{"formula": "Ca3In2O6", "sg": "I4/mmm", "xc": "LAK", "computed band gap [eV]": 1.74}
{"formula": "AgCo₄Ru₂", "sg": "R3m", "case": "in the Ru₂Co₄Cu lattice", "xc": "r2SCAN meta-GGA", "net moment [μB per atom]": 1.19}
{"formula": "Zn2InSb2", "sg": "I4/mmm", "case": "-1.2% biaxial strain in the (110) plane", "xc": "vdW-DF-cx", "density of states within about 0.2 eV of the Fermi level [states/eV per atom]": 0.353, "energy relative to the unstrained cell [meV/atom]": 0.663, "mean in-plane stress, positive in tension [GPa]": -0.647}
{"formula": "sodium yttrium oxide (NaYO₂)", "sg": "R3̄m", "xc": "HSE06+BSE", "refractive index at 589 nm with excitons": 1.994}